Simulation summary

CsRbGeBrCl3 (Imm2); HSE06 hybrid DFT; mean nearest-neighbor distance dNN(Cl): 2.680 Å
Pb6STe5 (C2/m); DFT (PBEsol) (remark: doubtful); hole conductivity effective mass (directional harmonic mean): 0.111 m_e
MgY2Rh2 (Immm), at 1.5 GPa; optB88-vdW; calculated Eg: 0.00 eV
AgGaGeSeS3 (P1, no. 1); r2SCAN+D3(BJ)-ATM; calculated Eg: 2.10 eV
intermetallic SrLaCo (Cmcm, no. 63); HSEsol; DOS within ~0.2 eV of EF: 0.596 states/eV per atom
InAlB2SbP3 (Pmm2, no. 25); PET-MAD-S 1.6 (machine-learned potential); V/N: 18.4 Å³/atom
Sr2RuH6 (Fm-3m), +3% biaxial strain in the (001) plane, other dimensions held; r2SCAN+D3(BJ)-ATM (remark: without LO-TO splitting); ω_max(Γ): 1772 cm^-1
3R-silver gallate; QSGW; calculated smallest direct gap: 4.340 eV; vs observed: AgGaO2 (β, cristobalite structure, Pna21): band gap = 2.18 eV
hafnium vanadium niobium nitride Hf2V3NbN6 (P-6m2, no. 187); DFT (PBEsol); ρ(300 K): 30.7 uOhm cm
In2STe2 (Cm, no. 8); r2SCAN meta-GGA; static dielectric constant κ: 12.0
rubidium zinc arsenide RbZnAs (P-6m2, no. 187); DFT (PBEsol); calculated smallest direct gap: 0.326 eV
NbSi (P213); DFT (PBEsol); V/N: 15.7 Å³/atom